DFT results

We ran DFT-PBEsol on tetragonal CaGaN (P4/mmm, no. 123) and found that its basal-plane resistivity scaling figure of merit (ρ_0λ) is 16.74 10⁻¹⁶ Ω m² and its ρ_0λ along c is 12.07 10⁻¹⁶ Ω m². When Y2SbTe (R-3m) is calculated with DFT-r2SCAN, the basal-plane resistivity scaling figure of merit (ρ_0λ) is 18.20 10⁻¹⁶ Ω m² and the ρ_0λ along c is 21.13 10⁻¹⁶ Ω m². When tetragonal HfNiPt2 (I4/mmm, no. 139) is calculated with DFT-r2SCAN, the basal-plane resistivity scaling figure of merit (ρ_0λ) is 15.85 10⁻¹⁶ Ω m² and the ρ_0λ along c is 13.77 10⁻¹⁶ Ω m². We ran DFT-r2SCAN on tetragonal Al2AuZr (P4/mmm, no. 123) and found that its basal-plane resistivity scaling figure of merit (ρ_0λ) is 14.17 10⁻¹⁶ Ω m² and its ρ_0λ along c is 11.20 10⁻¹⁶ Ω m². We ran DFT-PBEsol on TaRu2 (P-6m2) and found that its basal-plane resistivity scaling figure of merit (ρ_0λ) is 6.230 10⁻¹⁶ Ω m², its ρ_0λ along c is 17.16 10⁻¹⁶ Ω m², its isotropic Poisson ratio (VRH) is 0.389, its longitudinal sound velocity v_l (polycrystalline) is 5.059 km/s, its polycrystalline shear wave velocity is 2.159 km/s and its Debye temperature (elastic) is 296.2 K. When GaP (I4mm) is calculated with DFT-r2SCAN, the basal-plane resistivity scaling figure of merit (ρ_0λ) is 8.911 10⁻¹⁶ Ω m² and the ρ_0λ along c is 25.66 10⁻¹⁶ Ω m². When tetragonal LaO2 (I4/mmm, no. 139) is calculated with DFT-PBEsol, the basal-plane resistivity scaling figure of merit (ρ_0λ) is 147.2 10⁻¹⁶ Ω m² and the ρ_0λ along c is 4.034 10⁻¹⁶ Ω m². We ran DFT-r2SCAN on tetragonal AlZr (P4/nmm, no. 129) and found that its basal-plane resistivity scaling figure of merit (ρ_0λ) is 7.606 10⁻¹⁶ Ω m² and its ρ_0λ along c is 21.79 10⁻¹⁶ Ω m². When WPdSi2 (P4/mmm) is calculated with DFT-r2SCAN, the basal-plane resistivity scaling figure of merit (ρ_0λ) is 9.819 10⁻¹⁶ Ω m² and the ρ_0λ along c is 22.04 10⁻¹⁶ Ω m². We ran DFT-PBEsol on hexagonal MoPt (P-6m2, no. 187) (fixed MoRu cell) and found that its basal-plane resistivity scaling figure of merit (ρ_0λ) is 6.186 10⁻¹⁶ Ω m² and its ρ_0λ along c is 6.085 10⁻¹⁶ Ω m². We ran DFT (LDA) on cubic Au (Fm-3m, no. 225) (-3% (111) biaxial strain) and found that its basal-plane resistivity scaling figure of merit (ρ_0λ) is 8.020 10⁻¹⁶ Ω m², its ρ_0λ along c is 8.419 10⁻¹⁶ Ω m² and its average in-plane stress (tensile positive) is -9.015 GPa. When tetragonal AlCaSr2 (P4/mmm, no. 123) is calculated with DFT-r2SCAN, the basal-plane resistivity scaling figure of merit (ρ_0λ) is 22.79 10⁻¹⁶ Ω m² and the ρ_0λ along c is 17.11 10⁻¹⁶ Ω m².